DFT results

[DFT-PBEsol] Zn₂NiCo₃Sc₆ [I4mm]: formation energy = -0.39 eV atom⁻¹
[DFT-HSE06] CoCu₂SiSe₄ [I4̄2m] (remark: doubtful: it includes the strain energy of another functional's geometry): formation energy = -0.49 eV atom⁻¹
[rMS-RPBEl] YRhPO [P4/nmm] (remark: doubtful: it includes the strain energy of another functional's geometry): formation energy = -2.02 eV atom⁻¹
[DFT-r2SCAN] MoTa₄Nb₃ [P4/mmm]: formation energy = -0.04 eV atom⁻¹
[optB88-vdW] Ga₃In₂As₅ [I4̄m2] (remark: doubtful: it includes the strain energy of another functional's geometry): formation energy = -0.26 eV atom⁻¹
[DFT-PBEsol] ZrBa₆O₈ [Fm3̄m]: formation energy = -2.83 eV atom⁻¹
[DFT-HSE06] Zr₂ScN [Cmmm]: formation energy = -0.96 eV atom⁻¹
[DFT-r2SCAN] Ga3N2As [P63mc]: formation energy = -0.24 eV atom⁻¹
[DFT-r2SCAN] CuWTi [I4mm]: formation energy = 0.25 eV atom⁻¹
[MS2] IrScLiAs [F4̄3m]: formation energy = -0.73 eV atom⁻¹
[DFT-HSE06] Al₂AgS₃I [Cm]: formation energy = -0.95 eV atom⁻¹
[DFT-PBEsol] RbCrS2 [R3m]: formation energy = -0.91 eV atom⁻¹